Ca4Al2Si2O11 in C2 was studied in DFT-r2SCAN (remark: signs depend on the cell's orientation), where its d14 equals 2.0 pC/N, its d16 equals 4.5 pC/N, its d21 equals 1.5 pC/N, its d22 equals -0.6 pC/N, its d23 equals -0.7 pC/N and its d25 equals -0.7 pC/N.
ordered Sr0.5Ca0.5N in C2/m was studied in DFT-r2SCAN, where its cell volume per atom equals 19.9 Å3/atom.
Ba2InO3F in P4/nmm was studied in DFT-r2SCAN, where its peak center of the strongest Raman line equals 533 cm-1, its percent of the area under the Raman spectrum due to the strongest band equals 25, its Raman efficiency dS/dΩ of the most intense line equals 40 ×10⁻⁹ per cm per sr, its summed Raman efficiency ΣS_i (all peaks) equals 160 ×10⁻⁹ per cm per sr and its average high-frequency dielectric constant ε∞ equals 3.60.
Within DFT-r2SCAN, barium arsenate in R-3m is found to have a max. phonon frequency of 890 cm-1, a highest Γ-point LO phonon wavenumber of 890 cm-1, an average phonon frequency of 328 cm-1, a Debye temperature θD from the average phonon frequency of 630 K, a max. phononic bandgap width of 314 cm-1 and a zero-point energy (ZPE) of 61.1 meV/atom.
Within r²SCAN+rVV10, MgInGaSe4 (magnesium indium gallium selenide) in I-4 (T/K = 300) is found to have a frequency below which phonons contribute 50% of κL in 100 nm grains of 43 cm-1 and a frequency below which phonons contribute 90% of κL in 100 nm grains of 88 cm-1.
Within r²SCAN + spin-orbit coupling, electron carriers in K3ReO2(CN)4 in P-1 (remark: The electrons are so heavy that they may hop rather than move in bands, which the calculation assumes) is found to have an absolute Seebeck coefficient S(T = 900 K) at doping level N = 1e+18 cm⁻³ of -779 uV/K, an absolute Seebeck coefficient S(T = 900 K) at doping level N = 1e+19 cm⁻³ of -580 uV/K, an absolute Seebeck coefficient S(T = 900 K) at doping level N = 1e+20 cm⁻³ of -381 uV/K and an absolute Seebeck coefficient S(T = 900 K) at doping level N = 1e+21 cm⁻³ of -175 uV/K.
CoGa2S4 in I-4 was studied in r²SCAN and PBEsol+U, where its maximum longitudinal piezoelectric stress coefficient equals 0.09 C/m², its longitudinal piezoelectric d constant maximised over direction equals 1.2 pC/N, its highest shear-mode piezoelectric charge coefficient equals 2.4 pC/N, its magnitude of the hydrostatic piezoelectric strain constant equals 0.0 pC/N, its effective g33 along the optimum direction equals 14.5 mV m/N and its largest electromechanical coupling k_t² equals 0.1 %.
thiospinel zinc thiochromite was studied in DFT-HSE06, where its ε∞ equals 7.42, its refractive index (RI) equals 2.72, its birefringence Δn equals 0.000, its R (below Eg) equals 0.214 and its electronic polarizability volume equals 20.4 Å³ per formula unit.
Ba4SrTe5 in R-3m (at 600 K) was studied in r²SCAN+rVV10, where its median phonon mean free path for heat conduction equals 13 nm, its median group velocity of heat-carrying phonons equals 1.6 km/s and its median lifetime of the phonons responsible for heat conduction equals 7.2 ps.
Electron carriers in gittinsite (CaZrSi2O7) was studied in HSE06 + spin-orbit coupling, where its absolute Seebeck coefficient S(T = 300 K) at doping level N = 1e+18 cm⁻³ equals -662 uV/K, its absolute Seebeck coefficient S(T = 300 K) at doping level N = 1e+19 cm⁻³ equals -464 uV/K, its absolute Seebeck coefficient S(T = 300 K) at doping level N = 1e+20 cm⁻³ equals -272 uV/K and its absolute Seebeck coefficient S(T = 300 K) at doping level N = 1e+21 cm⁻³ equals -109 uV/K.
Within DFT-r2SCAN, hexagonal zirconium monoxide (T/K = 300) (remark: metallic, and in good metals electrons carry most of the heat; the lattice part leaves out scattering by electrons, so may be too high) is found to have a κph ∥ a of 36 W/m·K, a lattice thermal conductivity κl in the b direction of 36 W/m·K and a κph ∥ c of 38 W/m·K.
Sr2HfO4 (strontium hafnium oxide) in P4_2/ncm was studied in DFT-r2SCAN, where its energy above the ground-state hull equals 11 meV/atom, its cohesive energy of the solid equals 6.49 eV atom⁻¹, its crystallographic density Dx equals 6.51 g cm⁻³ and its heat of formation with spin-orbit effects included equals -3.446 eV atom⁻¹.